Task: estimate the DFT (r2SCAN) result for a Ga atom (bonded to 4 O; to 5 O without the defect; 3.23 Å from the defect) at interstitial H (charge +1; as a hydroxyl; nearest metals Zn at 2.4 Å, Zn at 2.5 Å, Zn at 2.6 Å, Zn at 2.8 Å and Zn at 2.9 Å) in amorphous phase of In-Ga-Zn-O with 1:3:6 cation stoichiometry (remark: such values missed their lab check; a learned potential made the glass; includes a lasting rearrangement of the glass).
Answer: ⁷¹Ga QCC (C_Q) 23.4 MHz and quadrupolar asymmetry 0.50